DFT results

* Nb(110)/orthorhombic CaSnO3(010), fit 4: r²SCAN+rVV10 shortest distance across 1.99 Å, interface dipole 0.802 eV
* PdSe2 monolayer supported on Nb(110): r²SCAN+rVV10 with HSE06 band edges (remark: the sheet didn't stay whole; this method failed a lab check: a barrier's change between two contacts, against spectra) electron barrier 1.01 eV, hole barrier 1.23 eV
* Fd-3m Gd2Ti2O7(100) on I4/mcm Ba3SiO5(001): r²SCAN+rVV10 work of separation 1.76 J/m², shortest distance across 2.09 Å, interface dipole 2.42 eV
* Mg(10-11)/TiO2(100) [P4_2/mnm]: r²SCAN+rVV10 (remark: this method failed a lab check: work of separation) work of separation 1.43 J/m²